Calculated properties

At the r2SCAN level, B2 O6 Pb1 Sn1 (space group R-3) shows an electrons' distance to the next band at their edge of 1.68 eV, a holes' least distance to the next band, among the states near their edge of 0.61 eV, a hole mass in the lightest direction of 1.66 mₑ, a hole mass in the heaviest direction of 2.35 mₑ, a distance from the holes' edge to the other spin's of 0.00 eV and a holes' distance to the next band at their edge of 0.97 eV.
At the r2SCAN level, Cu2 Ge1 S4 Sr1 (space group P3221) shows an electrons' distance to the next band at their edge of 0.61 eV, a holes' least distance to the next band, among the states near their edge of 0.00 eV, a hole mass in the lightest direction of 0.81 mₑ, a hole mass in the heaviest direction of 4.06 mₑ, a distance from the holes' edge to the other spin's of 0.00 eV and a holes' distance to the next band at their edge of 0.04 eV.
At the r2SCAN level, PbCu2SiS4 (space group P3221) shows an electrons' distance to the next band at their edge of 0.53 eV, a holes' least distance to the next band, among the states near their edge of 0.00 eV, a hole mass in the lightest direction of 0.96 mₑ, a hole mass in the heaviest direction of 3.09 mₑ, a distance from the holes' edge to the other spin's of 0.00 eV and a holes' distance to the next band at their edge of 0.24 eV.
At the r2SCAN+rVV10 level, bismuth indium tantalum oxide (Bi3InTa4O16) (space group P2) shows an electrons' distance to the next band at their edge of 1.03 eV, a holes' least distance to the next band, among the states near their edge of 0.02 eV, a hole mass in the lightest direction of 1.19 mₑ, a hole mass in the heaviest direction of 10.22 mₑ, a distance from the holes' edge to the other spin's of 0.00 eV and a holes' distance to the next band at their edge of 0.36 eV.
According to r2SCAN, hexagonal Li2O2 has an electrons' distance to the next band at their edge of 2.43 eV, a holes' least distance to the next band, among the states near their edge of 0.00 eV, a hole mass in the lightest direction of 3.01 mₑ, a hole mass in the heaviest direction of 4.36 mₑ, a distance from the holes' edge to the other spin's of 0.00 eV and a holes' distance to the next band at their edge of 0.18 eV.